DFT results

At the ωB97M-V//PBE0-D3(BJ) level, the gas-phase reaction Si(allyl)Me3 → SiMe3 + allyl (remark: not checked against measurements) shows a bond dissociation enthalpy at 298 K of 327.1 kJ/mol, a Gibbs energy of reaction at 298 K and 1 bar of 277 kJ/mol, a Gibbs energy of reaction at 500 K and 1 bar of 242 kJ/mol and a Gibbs energy of reaction at 700 K and 1 bar of 207 kJ/mol.

At the CCSD(T)//PBE0-D3(BJ) level, the gas-phase reaction SiF3(SMe) → SiF3 + SMe (remark: not checked against measurements) shows a bond dissociation enthalpy at 298 K of 387.6 kJ/mol.